According to r²SCAN molecular dynamics, the recoil ejection of HfF5 from the surface of a-HfO$_2$ with each replaced O exchanged for 2 F, 7.5 per nm², starting from the bare surface (HfF$_5$ kicked as a unit along the outward surface normal, shared ligands included, bound by 2 Hf-F and 4 F-Hf bonds, Hf 1.82 Å below the topmost atom, 1.19 nm² supercell, T = 0 K, one 16.5 eV recoil trajectory) (remark: may be off, as the trajectory didn't conserve energy well; a learned potential made the glass) has an outward normal displacement Δz of HfF$_5$ at 15.78 fs of 0.52 Å, an outward normal displacement Δz of HfF$_5$ at 31.91 fs of 1.01 Å, an outward normal displacement Δz of HfF$_5$ at 50.57 fs of 1.51 Å, an outward normal displacement Δz of HfF$_5$ at 73.06 fs of 2.05 Å, an outward normal displacement Δz of HfF$_5$ at 95.57 fs of 2.55 Å and an outward normal displacement Δz of HfF$_5$ at 118.37 fs of 3.02 Å.